Calculated properties

We ran r²SCAN on PdSrZn (P6₃/mmc, #194) and found that its VLT (10 nm film) is 36 %.
When CuGeSr (P6̄m2, #187) is calculated with r²SCAN, the VLT (10 nm film) is 38 %.
When SrPd2B2C (I4/mmm) is calculated with r²SCAN, the VLT (10 nm film) is 36 %.
We ran r²SCAN on SrCu2Sb2 (I4/mmm) and found that its VLT (10 nm film) is 30 %.
We ran r²SCAN on Mg2ZrTa3N6 (C2/m) and found that its VLT (10 nm film) is 36 %.
When C₄IrSr₃ (C2/m, #12) is calculated with r²SCAN, the VLT (10 nm film) is 48 %.
When SSnY (P4/nmm, #129) is calculated with r²SCAN, the VLT (10 nm film) is 49 %.
When AuSb (Cmcm, #63) is calculated with r2SCAN+rVV10, the VLT (10 nm film) is 22 %.
When La₃O₄Se₃Sr (Amm2, #38) is calculated with r²SCAN, the VLT (10 nm film) is 72 %.
When CaPdCuAs2 (I-4m2) is calculated with r²SCAN, the VLT (10 nm film) is 38 %.
When Mg2RhGe (P63/mmc) is calculated with r²SCAN, the VLT (10 nm film) is 29 %.
We ran r²SCAN on Y2BiO2 (I4/mmm) and found that its VLT (10 nm film) is 84 %.
When At₃Sr (P2₁/m, #11) is calculated with r2SCAN+rVV10, the VLT (10 nm film) is 79 %.
We ran r²SCAN on YAsS (I4/mmm) and found that its VLT (10 nm film) is 59 %.
We ran r²SCAN on LaN₄Sr (C2, #5) and found that its VLT (10 nm film) is 76 %.
When NbSe₂Te (P2/m, #10) is calculated with r2SCAN+rVV10, the VLT (10 nm film) is 51 %.
When Pd3InSn2 (Cmcm) is calculated with r²SCAN, the VLT (10 nm film) is 31 %.
We ran r2SCAN+rVV10 on Ca2SnAs2 (P4/mbm) and found that its VLT (10 nm film) is 41 %.
When LaN₂ (C2/c, #15) is calculated with r²SCAN, the VLT (10 nm film) is 75 %.
When SSbU (P4/nmm, #129) is calculated with r²SCAN, the VLT (10 nm film) is 49 %.
When Na₂Se₄SnZr (P2/m, #10) is calculated with r2SCAN+rVV10, the VLT (10 nm film) is 62 %.
We ran r²SCAN on RhSiSr₂ (Amm2, #38) and found that its VLT (10 nm film) is 34 %.
When Ca₃Ge₄Pd₄ (Immm, #71) is calculated with r²SCAN, the VLT (10 nm film) is 40 %.
We ran r²SCAN on NaHg2 (P6/mmm) and found that its VLT (10 nm film) is 45 %.
When Sc4InGeC2 (P-6m2) is calculated with r²SCAN, the VLT (10 nm film) is 33 %.
We ran r²SCAN on Pt₇Zn₁₂ (Pbam, #55) and found that its VLT (10 nm film) is 35 %.
We ran r²SCAN on Al₃C (R3̄m, #166) and found that its VLT (10 nm film) is 22 %.
When Sc2SnN (R-3m) is calculated with r²SCAN, the VLT (10 nm film) is 30 %.
We ran r²SCAN on CaLa₃O₄Se₃ (Amm2, #38) and found that its VLT (10 nm film) is 73 %.
When InSbTe2 (P21/m) is calculated with r2SCAN+rVV10, the VLT (10 nm film) is 20 %.
We ran r2SCAN+rVV10 on BaBiP (Cmcm, #63) and found that its VLT (10 nm film) is 56 %.
When FrTl2In (P21/m) is calculated with r²SCAN, the VLT (10 nm film) is 27 %.